DFT results

## alpha-AlF3 [R-3c, no. 167], S_F center, dopant-favourable growth limit, (Δμ_S, Δμ_F) = (0, -4.13) eV with respect to the elements
r2SCAN with HSE06 band edges results
remark: an unsure finite-size correction; not checked against measurements
formation energy with Fermi level at valence band top (charge +5): -8.25 eV
formation energy with Fermi level at valence band top (charge +4): -7.46 eV
formation energy with Fermi level at valence band top (charge +2): -3.07 eV

## tetragonal Sc3Rh5B2 [P4/mbm, no. 127], relaxed using the r2SCAN functional
LAK + Boltzmann transport with a constant mean free path results
remark: the same calculation in r2SCAN missed its lab check; so anisotropic that a polycrystal's value can lie far from the mean
apparent carrier density from the size of the mean Hall coefficient at 295 K: 0.582 ×10²² cm⁻³
Hall mobility at 295 K per nm of mean free path: 5.77 cm²/(V s)

## NH2/NH-terminated β-Si3N4(0001) (6.0 NH2 nm⁻², 6.0 NH nm⁻²), reaction Hf-N-H* + Si2Cl6 → Hf-N-Si(SiCl3)Cl2* + HCl (next cycle's ligand exchange; following N-H* + HfCl4 → N-HfCl3* + HCl and then N-HfCl3* + NH3 → N-HfCl2(NH2)* + HCl and then N-HfCl2(NH2)* + NH3 → N-HfCl(NH2)2* + HCl and then N-HfCl(NH2)2* + NH3 → N-Hf(NH2)3* + HCl; the grafted Hf is bonded to one N and two NH2 of the surface; SiCl3 = trichlorosilyl), cell cross-section 1.50 nm² parallel to the surface
transition-state theory on HSE06-D3(BJ)//r2SCAN+rVV10 results
remark: r2SCAN+rVV10 missed its lab check on barriers; a higher saddle may lie on the way; a lower path may exist; the products lie above the transition state
log10 of the rate constant of crossing the barrier in s⁻¹ (from the adsorbed state, 100 °C): 5.9
log10 of the rate constant of crossing the barrier in s⁻¹ (from the adsorbed state, 200 °C): 7.3
log10 of the rate constant of crossing the barrier in s⁻¹ (from the adsorbed state, 300 °C): 8.2
log10 of the rate constant of crossing the barrier in s⁻¹ (from the adsorbed state, 400 °C): 8.9

## Ta in place of one Si atom 0.5 Å below the Si-terminated tetragonal MoSi2(112) surface
BEEF-vdW on rescaled rev-vdW-DF2 geometries results
remark: the same calculation in rev-vdW-DF2 missed its lab check on pure metals
substitution energy (Ta taken from solid Ta, Si returned to solid Si): 1.21 eV
segregation energy (from the like site 4.4 Å deep, negative if this site is favored): -0.39 eV

## amorphous TiO2 with 4.1 OH per nm², reaction O-H* + Ru(EtCp)2 → O-Ru(EtCp)* + EtCpH (Ru(EtCp)2 = bis(ethylcyclopentadienyl)ruthenium) at a full inhibitor layer of (dimethylamino)trimethylsilane (bound by SiMe3(NMe2) + H* → SiC3H9* + C2H7N; 3.4 per nm²), less one molecule per cell,, 1.46 nm² cell, gas at 10 Pa
transition-state theory on r2SCAN+rVV10 results
remark: not checked against measurements; one patch of a glass that a learned potential made; with estimated vibrations
log10 of the net rate per site in s⁻¹, ignoring competing reactions (150 °C): -15.4
log10 of the net rate per site in s⁻¹, ignoring competing reactions (250 °C): -12.8
log10 of the net rate per site in s⁻¹, ignoring competing reactions (350 °C): -11.0

## diffusion of the Ni vacancy along the coincidence interface of NiAl(110) with bcc Ta(110), 2:3 surface cells in registry, relative rotation 0°, tantalum strained by 0.1% and 0.1%
RPBE results
remark: the same calculation in r2SCAN missed its lab check; an idealized interface
migration barrier (along [001]): 1.20 eV

## methylated a-SiO2 (SiOCH model) with 2.8 Si-CH3 and 1.4 OH per nm², reaction Ru(tmm)(CO)3 → Ru(tmm)(CO)2* + CO (Ru(tmm)(CO)3 = tricarbonyl(trimethylenemethane)ruthenium) at a full inhibitor layer of 1,3-dimethylimidazol-2-ylidene (bound by IMe + H* → C5H9N2*; 0.7 per nm²), cell footprint 1.45 nm²
ωB97M-V//r2SCAN+rVV10 results
remark: not checked against measurements; an unconfirmed saddle; one patch of a glass that a learned potential made; the slab may have a lower form
transition-state energy (relative to the separated reactants): 1.07 eV
activation barrier (from the adsorbed state): 1.66 eV
shift of the transition-state energy by the inhibitor (inhibited less uninhibited surface, each at its best site): -0.04 eV

## the aqueous equilibrium [TaO(OH)3(H2O)2] + NH2OH ⇌ [Ta(NH2O)(OH)4(H2O)] + H2O, ligand, in any protonation state: hydroxylamine
LC-ωPBE-D3(BJ)/SMD//B3LYP-D4 with no outer waters results
remark: not checked against measurements, and ωB97M-V/SMD's mean absolute error on binding constants is 8.1 log units
log10 of the equilibrium constant at 25 °C: 7.1

## the gas-phase dissociative electron attachment e⁻ + CF2ClI → CFClI⁻ + F
ωB97M-V//ωB97X-D3(BJ) results
remark: not checked against measurements
thermochemical threshold energy at 0 K: 2.55 eV

## dissociation step *Ir(C2H5)(CO)3 → *Ir(CO)3 + *C2H5 on the (111) facet of Ir
harmonic transition-state theory on rev-vdW-DF2 results
remark: this method missed its lab check on barriers; a ligand is bound by another atom than usual; the barrier may be far too high, as the path may not begin at the reactant's lowest pose
log10 of the forward rate constant in s⁻¹ (200 °C): -0.6
log10 of the forward rate constant in s⁻¹ (300 °C): 1.9
log10 of the forward rate constant in s⁻¹ (400 °C): 3.7

## (110) surface of silicon with every outermost atom terminated by a single hydrogen atom, etch step (*Si)(*SiH)2SiF + HF(g) + HF(g) → (*SiH)2SiF2 + *SiH + HF(g) (HF breaking the Si-Si back bond, with a second HF as the proton's relay), computational cell spanning 1.25 nm² in the surface plane
transition-state theory on rev-vdW-DF2//r2SCAN+rVV10 results
remark: r2SCAN+rVV10 missed its lab check on barriers
log10 of the rate constant of crossing the barrier in s⁻¹ (from the adsorbed state, 25 °C): -16.3
log10 of the rate constant of crossing the barrier in s⁻¹ (from the adsorbed state, 250 °C): -3.9
log10 of the rate constant of crossing the barrier in s⁻¹ (from the adsorbed state, 600 °C): 2.8

## isolated slab with 5 metal-atom layers built from bulk P21/c HfO2 in the (011) orientation, unpassivated
r2SCAN+rVV10 results
remark: not checked against measurements; the k-mesh can miss a band edge
electron affinity (from the bulk band edge, face with the higher vacuum level): 2.46 eV
electron affinity (from the bulk band edge, face with the lower vacuum level): 1.87 eV